First-principles data

formula, system, theory, remark, result
the reaction CH3CH(CH3)OH* → CH3C(CH3)OH* + H* on Ir(111) precovered with 1.9 (MeCp) per nm², 1.61 nm² cell, harmonic transition-state theory on RPBE//rev-vdW-DF2, "may be too fast, as any rise to the separated fragments isn't counted; the reactant is unbound in this method, so this means little", log10 of the forward rate constant in s⁻¹ at 200 °C 1.6; log10 of the forward rate constant in s⁻¹ at 300 °C 3.5; log10 of the forward rate constant in s⁻¹ at 400 °C 4.8
reaction HCOOH* → HCO* + OH* on Rh(211) precovered with 1.7 (MeCp) per nm², simulation cell of 1.78 nm² in the surface plane, harmonic transition-state theory on RPBE//rev-vdW-DF2, the layer has a lower arrangement that the search missed, log10 of the forward rate constant in s⁻¹ at 200 °C 8.2; log10 of the forward rate constant in s⁻¹ at 300 °C 9.1; log10 of the forward rate constant in s⁻¹ at 400 °C 9.7
"CH3CH(CH3)OH* → CH3C(CH3)OH* + H*, Ru(0001), 1.9 chd nm⁻² precoverage", "1.59 nm² cell, chd: 1,3-cyclohexadiene", harmonic transition-state theory on rev-vdW-DF2, "this method missed its lab check on clean surfaces' barriers; may be too fast, as any rise to the separated fragments isn't counted", log10 of the forward rate constant in s⁻¹ at 200 °C 4.9; log10 of the forward rate constant in s⁻¹ at 300 °C 6.2; log10 of the forward rate constant in s⁻¹ at 400 °C 7.2
dissociation of adsorbed CH3OH into adsorbed CH2OH and H on PF3-precovered Mo(110) (3.6 PF3 per nm²), simulation cell of 1.12 nm² in the surface plane, harmonic transition-state theory on RPBE//rev-vdW-DF2, -, "log10 of the forward rate constant in s⁻¹ at 200 °C 4.8; log10 of the forward rate constant in s⁻¹ at 300 °C 6.1; log10 of the forward rate constant in s⁻¹ at 400 °C 7.1; log10 of the reverse rate coefficient in s⁻¹ per surface site at 300 °C, for unit coverages of the reacting species 2.7"